We ran ωB97M-V/SMD//B3LYP-D4 with 12 explicit outer waters on the reaction of [Co(H$_2$O)$_6$]²⁺ with C$_3$H$_5$NO$_2$S²⁻ in water to give [Co(C$_3$H$_5$NO$_2$S)(H$_2$O)$_3$] and 3 H$_2$O (ligand, in any protonation state: L-cysteinate) (remark: this method missed its lab check; the method's mean absolute error on like measurements is 1.8 log units) and found that its log10 of the complex formation constant at 25 °C is 11.9 and its standard Gibbs free energy of reaction at 25 °C is -67.8 kJ mol⁻¹.
When hydroxylated α-Al2O3(0001), with 15.3 bridging OH per nm², after adsorbing 4.4 HCl per nm² (1.37 nm² cell) is calculated with r2SCAN+rVV10, the q_H from Bader charge analysis, averaged over added H with 1 Cl in the first coordination shell is 0.41 e and the mean H-Cl bond length for added H bonded to 1 Cl is 1.359 Å.
When the bond scission of adsorbed RuCl4 that gives RuCl3* and Cl* on ruthenium (0001) is calculated with harmonic transition-state theory on r2SCAN+rVV10//rev-vdW-DF2 (remark: the same calculation in rev-vdW-DF2 missed its lab check on barriers; may be bound too weakly, as this method favours another spin; it probably has a faster way to split; further bonds break past the saddle), the log10(k$_f$/s⁻¹) at 200 °C is 10.0, the log10(k$_f$/s⁻¹) at 300 °C is 10.5, the log10(k$_f$/s⁻¹) at 400 °C is 10.9, the log10(k$_{rev}$/s⁻¹) at 300 °C, per site at unit coverages is 9.7 and the log10 of the reactive sticking coefficient at 300 °C is 0.0.
We ran r²SCAN on an added Li atom in a-SnO$_2$ (charge q = +1, E$_F$ − E$_{VBM}$ = E$_g$/2, mean of the per-cell minimum-energy sites) (remark: not checked against measurements; a learned potential made the glass) and found that its solution energy with respect to elemental bulk Li is -4.39 eV and its dissolution energy with respect to a free Li atom is -5.97 eV.
We ran harmonic transition-state theory on r2SCAN+rVV10//rev-vdW-DF2 on the CH$_3$NCCH$_2$* + O* → CH$_2$CNCH$_2$* + OH* step on the (111) surface of Cu (remark: the same calculation in rev-vdW-DF2 missed its lab check on barriers) and found that its log10 of the forward rate constant in s⁻¹ at 200 °C, per site at unit coverages is 5.4, its log10 of the forward rate constant in s⁻¹ at 300 °C, per site at unit coverages is 6.6, its log10 of the forward rate constant in s⁻¹ at 400 °C, per site at unit coverages is 7.5 and its log10(k$_{rev}$/s⁻¹) at 300 °C, per site at unit coverages is 4.3.
We ran r2SCAN on r2SCAN+rVV10 geometries on a freestanding HfO$_2$ membrane with (010) faces and 6 cation layers, derived from the polar oIII polymorph (Pca2_1) (polar axis: c, biaxial strain: +1.5%, adsorbates: none) (remark: not checked against measurements; it may have no barrier to the lower form; only metastable) and found that its specific surface energy (mean of both faces, relative to the equally strained crystal) is 2.00 J/m^2, its ΔE vs. unstrained bulk m-phase (P21/c) is 637.9 meV per cation and its absolute vacuum-level difference between the two surfaces is 0.00 eV.
When gaseous PO(OMe) (name: methoxooxophosphorus) is calculated with ωB97M-V without VV10//ωB97X-D3(BJ) (remark: not checked against measurements), the orientationally averaged static electronic polarizability is 6.36 Å^3.
We ran r²SCAN on Zn on Be's site in wurtzite BeO (P63mc) and found that its net atomic charge of Zn from Bader analysis, defect charge state 0 is 1.30 e and its net atomic charge of Zn from Bader analysis, defect charge state -2 is 0.08 e.
We ran LAK on r2SCAN geometries on an O atom (neighbours Zn at 1.88 Å (which has 3 O), Zn at 1.98 Å (4 O), Zn at 2.07 Å (4 O), In at 2.17 Å (6 O); 3.48 Å from the defect) at an O vacancy holding one H (charge -1; as H on metal; the missing O was bonded to 2 In and 2 Zn; nearest metals In at 1.7 Å, Zn at 1.9 Å, Zn at 2.0 Å, Zn at 2.6 Å and Zn at 3.3 Å) in amorphous InGaZnO_x (In/Ga/Zn molar ratio 1/1/2) (remark: such values missed their lab check; a learned potential made the glass; it may ionize in a larger cell; metals trap two of the electrons, and in HSE06 such forms are almost never as stable as charge +1; includes a lasting rearrangement of the glass) and found that its ¹⁷O quadrupole coupling C_Q (eQV_zz/h) is 1.78 MHz and its quadrupole asymmetry parameter η is 0.42.
We ran LAK + Landauer transport on the [1-10] Σ3 asymmetric tilt GB of face-centered cubic Au, boundary plane (55-1)/(117) (remark: the same calculation in r2SCAN missed its lab check) and found that its RA is 0.162 fΩ m², its average reflection probability R for electrons incident from the (55-1) grain is 13.8 %, its average reflection probability R for electrons incident from the (117) grain is 11.3 % and its areal Landauer conductance is 0.7767 ×10¹⁵ S/m².
We ran HSE06 (relaxed in HSE06) on a single O$_2$ molecule in an interstitial position in amorphous 2:1 In-Zn oxide (site next to a void, relaxing at q = 0 to triplet O$_2$ with no O–metal bonds) (remark: a learned potential made the glass; not checked against measurements, and a related check on crystals missed; one site in one model) and found that its (0/2-) level's depth below the conduction band minimum is 0.17 eV, its (0/-) level's depth below the conduction band minimum is 0.64 eV and its (-/2-) level's depth below the conduction band minimum is -0.29 eV.
When one CO2 molecule in hydrogenated amorphous carbon (a-C:H) with 36% H (modelled as C96H54) is calculated with transition-state theory on r2SCAN on r2SCAN+rVV10 geometries (remark: not checked against measurements; the glass is a bond-switching model; may hold only below about 10^4 Pa; for the intact gas, which may also react with the glass; uncertain by an order of magnitude or more; a real film may be far more permeable), the log10 of the permeability coefficient in mol/(m·s·Pa) at infinite dilution and 25 °C, median over 5 simulation cells is -55.0.
We ran harmonic transition-state theory on rev-vdW-DF2 on the decomposition of adsorbed Ta((CH$_3$)$_3$CNH)(NH$_2$) to adsorbed Ta(NH$_2$) and (CH$_3$)$_3$CNH on the nitrogen-terminated (10-11) surface of ε-TaN (remark: this method missed its lab check on barriers) and found that its log10(k$_f$/s⁻¹) at 200 °C is 5.4, its log10(k$_f$/s⁻¹) at 300 °C is 6.8, its log10(k$_f$/s⁻¹) at 400 °C is 7.8 and its log10(k$_{rev}$/s⁻¹) at 300 °C, per site at unit coverages is 6.9.
We ran scalar-relativistic LDA on an isolated Rb⁰–Re⁰ atom pair (lowest state found, impact parameter b = 0, vs. E$_{cm}$) (remark: not checked against measurements; lacks spin-orbit coupling, which matters here) and found that its minimum internuclear distance at a collision energy of 1 eV is 2.174 Å, its minimum internuclear distance at a collision energy of 3 eV is 1.945 Å, its minimum internuclear distance at a collision energy of 10 eV is 1.697 Å, its minimum internuclear distance at a collision energy of 30 eV is 1.458 Å and its minimum internuclear distance at a collision energy of 100 eV is 1.178 Å.
We ran r2SCAN+rVV10 on one Cu atom on free-standing single-layer h-BN from which one hexagonal ring of six atoms is removed (at its final position after adsorption) (remark: this method missed its lab check) and found that its vertical distance from the sheet midplane is 0.01 Å.
We ran r2SCAN ΔSCF on an O atom (neighbours Ga at 1.85 Å (which has 4 O), In at 2.06 Å (4 O), In at 2.14 Å (5 O); 2.52 Å from the defect) at an O vacancy (charge 0; the missing O was bonded to 4 In; nearest metals In at 1.8 Å, In at 2.2 Å, In at 2.3 Å, In at 2.5 Å and In at 3.7 Å) in amorphous InGaZnO_x (In/Ga/Zn molar ratio 5/1/3) (remark: not checked against measurements; a learned potential made the glass) and found that its O 1s core-level shift (CLS) from the mean O binding energy in the pristine film is 0.18 eV.
We ran r2SCAN with HSE06 band edges on Ba on Cu's site in Cu2O (Pn-3m) (with the pure elements as reservoirs) (remark: not converged with the cell's size; not checked against measurements) and found that its formation energy (E$_F$ = E$_g$/2) is -2.62 eV and its q minimizing the formation energy E$_f$(q) at E$_F$ = E$_g$/2 above the VBM is 1 e.
We ran r2SCAN + transition-state theory with a kT/h prefactor on V_O defect in the interface region of a-La$_2$O$_3$ on a-SiO$_2$ (0.3 Å into the amorphous SiO2 from interface 1, total charge +1, reaction: H in the O vacancy → the vacancy + H on a nearby anion) (remark: one path at one site in one model; not checked against measurements) and found that its common logarithm of the forward rate coefficient in s⁻¹, with zero-point correction, at 125 °C is -10.0 and its common logarithm of the forward rate coefficient in s⁻¹, with zero-point correction, at 400 °C is -0.4.
We ran HSE06 on r2SCAN geometries on an In atom (with a share of the trapped electrons; neighbours O at 2.15, 2.17, 2.18, 2.22 and 2.31 Å; nearest metal Ga at 2.84 Å; 2.53 Å from the defect) at an O vacancy holding one H (charge -1; as H on metal; the missing O was bonded to 1 In and 2 Ga; nearest metals Ga at 1.6 Å, Ga at 2.2 Å, In at 2.5 Å, Ga at 2.7 Å and Ga at 3.5 Å) in amorphous InGaZnO_x (In/Ga/Zn molar ratio 2/3/1) (remark: such values missed their lab check, which had only other elements; a learned potential made the glass; it may ionize in a larger cell; metals trap two of the electrons, and in HSE06 such forms are almost never as stable as charge +1) and found that its ¹¹⁵In quadrupole coupling C_Q (eQV_zz/h) is 182 MHz and its quadrupole asymmetry parameter η is 0.76.
When a shorted metal-ferroelectric-metal structure of Pca2_1 Hf$_{0.5}$Zr$_{0.5}$O$_2$(001) with Pt(110) as top and bottom electrodes (8 cation planes thick, ordered alloy, fcc Pt strained to fit the film, abrupt single-domain model, polarization counted from cubic fluorite, polarized from bottom to top, with one O moved from the film's outermost layer into the electrode at the top interface, one per 79 Å², neutral cell, planes counted from the interface that the polarization points away from) is calculated with r2SCAN+rVV10 (remark: not checked against measurements; the electrode is strained by up to 5.7%; an electrode reconstructed; the defect is spread over several sites), the average cation Bader charge in cation layer 7 is 2.66 e and the average cation Bader charge in cation layer 8 is 2.47 e.
When a Si vacancy (VSi) in zinc-blende SiGe (F-43m, cubic) (chemically ordered alloy, total spin moment of 3 μ_B in the -1 charge state and 2 μ_B in the -2 charge state) is calculated with HISS (remark: the spin is unsure; such values missed their lab check), the lattice relaxation energy in charge state -1, starting from the relaxed structure of charge state -2 is 0.19 eV, the electron–phonon coupling strength (Huang–Rhys factor) in charge state -1, from the geometry of charge state -2 is 14, the effective mode energy in charge state -1, one-dimensional -1/-2 configuration coordinate is 14 meV, the lattice relaxation energy in charge state -2, starting from the relaxed structure of charge state -1 is 0.18 eV, the electron–phonon coupling strength (Huang–Rhys factor) in charge state -2, from the geometry of charge state -1 is 12 and the effective mode energy in charge state -2, one-dimensional -1/-2 configuration coordinate is 15 meV.
When the reaction Si2H6* → 2 SiH3* on Mo(110) precovered with 7.1 F per nm² (1.12 nm² cell) is calculated with rev-vdW-DF2 (remark: the layer rearranges into a higher form than its reference, and a lower one may exist; further bonds break past the saddle), the d(Si–Si) at the saddle point for the bond being cleaved is 3.52 Å, the rigid-slab imaginary frequency at the first-order saddle point, given as a positive number is 63 cm^-1, the net Bader charge of the adsorbate at the transition state is -0.47 e and the zero-point vibrational energy correction to the forward reaction barrier is -0.01 eV.
We ran HSE on a Pt interstitial (Pt$_\text{i}$) in diamond cubic Si (Fd-3m, cubic) (lowest-energy structure taken separately for each charge) and found that its lowest principal value of the defect elastic dipole, q = +1, Fermi energy at the valence-band maximum (expansion positive) is 6.5 eV, its middle principal elastic dipole moment at charge +1, Fermi level at VBM (sign convention: positive expands the crystal) is 9.1 eV and its maximum eigenvalue of the elastic dipole tensor P$_{ij}$ for q = +1 and E$_F$ = E$_{VBM}$ (positive = expansive) is 11.5 eV.
When hydroxylated rutile SnO2(110), with 4.7 terminal OH and 4.7 bridging OH per nm², after adsorbing 6.2 HF per nm² (in-plane supercell area: 1.29 nm2) is calculated with r2SCAN+rVV10 (remark: from a provisional projection; sensitive to the slab's thickness), the mean F-Sn ICOHP for added F bonded to 1 Sn is -5.17 eV and the average covalent bond order ICOBI between F and Sn for newly added F bonded to 1 Sn is 0.48.
We ran optB88-vdW//rev-vdW-DF2 on the reaction SiH2Cl2* → SiH2Cl* + Cl* on Si-terminated C54-TiSi2(111) precovered with 10.3 Cl per nm² (periodic surface cell of 1.36 square nanometres) (remark: the same calculation in rev-vdW-DF2 missed its lab check on clean surfaces' barriers; the surface itself rearranges; the layer rearranges into a lower form than its reference; an adsorbed state may be short-lived; the layer has a lower arrangement that the search missed; counts from the reactant's rearranged layer; may include a further rebuilding of the surface; only an estimate, as no saddle converged) and found that its E$_a$ from the adsorbed reactant is 3.37 eV and its activation energy of the reverse reaction from the separately adsorbed products is 3.14 eV.
We ran HSE06 on r2SCAN geometries on the antiphase boundary on (110) in SiC (F-43m) (after sliding sideways from the ideal structure, with 10×10²⁰ free electrons per cm³) (remark: not checked against measurements; the cell has little or no gap) and found that its planar fault energy is 2194 mJ/m².
When Ga-Lu co-doped wurtzite AlN with 16.7% Ga and 16.7% Lu on the cation sites (fully relaxed, single Al$_{32}$Ga$_8$Lu$_8$N$_{48}$ SQS, single domain) is calculated with r2SCAN+rVV10, the clamped-ion e33 is -0.55 C/m², the internal-strain contribution to the piezoelectric constant e33 is 2.24 C/m² and the elastic stiffness coefficient C33, clamped-ion contribution is 414 GPa.
We ran r2SCAN+rVV10 on P at the Se position (PSe) in GeAsSe (Pnna, orthorhombic) and found that its unpaired-spin count for q = +1 is 0.0, its unpaired-spin count for q = 0 is 1, its unpaired-spin count for q = -1 is 0.0 and its local magnetic moment on the P atom in charge state 0, within its PAW sphere is 0.31 Bohr magnetons.
When Sn at the Zn position (SnZn) in zincite (ZnO) (charge +1, spin 1/2, about C3v symmetry, nucleus: Zn with 4 O at 1.94 to 2.05 Å, 3.29 Å from the atom with the most spin, mean of 3 alike) is calculated with DD-PBE0 on HSE06 geometries (remark: probably depends on the cell's size), the ⁶⁷Zn quadrupolar coupling constant C$_Q$ is 18.0 MHz and the spin-up minus spin-down electron count in the atom's Voronoi cell is 0.010 electrons.
When an O atom (neighbours In at 2.16 Å (which has 4 O), In at 2.25 Å (6 O), In at 2.37 Å (6 O), In at 2.44 Å (6 O); 2.66 Å from the defect) at an O vacancy (charge +1; the missing O was bonded to 2 In and 2 Zn; nearest metals In at 1.8 Å, Zn at 2.0 Å, In at 2.6 Å, Zn at 3.0 Å and Zn at 3.0 Å) in non-crystalline In-Zn oxide of metal composition In:Zn = 1:2 is calculated with LAK on r2SCAN geometries (remark: not checked against measurements; a learned potential made the glass; this form is never the stable one in HSE06), the ¹⁷O a$_{iso}$ is -40.0 MHz, the ¹⁷O hyperfine principal value (smallest in magnitude) is -23.8 MHz, the ¹⁷O hyperfine tensor eigenvalue of second-largest magnitude is -24.2 MHz and the ¹⁷O hyperfine coupling A$_{zz}$ (largest-magnitude principal value) is -71.9 MHz.
We ran BEEF-vdW on rescaled rev-vdW-DF2 geometries on Sb in place of one Si atom in the top plane of the Si-terminated MnP-type RhSi(011) surface (axes b < a < c) (remark: the same calculation in rev-vdW-DF2 missed its lab check on pure metals) and found that its substitutional impurity formation energy (μ_Sb set by gaseous SbH$_3$ minus 3/2 H$_2$, μ_Si by bulk solid Si) is -1.58 eV and its solute segregation energy (zero at the corresponding site 4.2 Å deep, negative where this site is more stable) is -1.64 eV.
We ran CCSD(T)//ωB97X-D3(BJ) on the gas-phase dissociative ionization e⁻ + InMe(tBu) → In(tBu)⁺ + CH3 + 2 e⁻ (remark: not checked against measurements) and found that its thermodynamic energy threshold E$_{thr}$ at 0 K is 7.63 eV.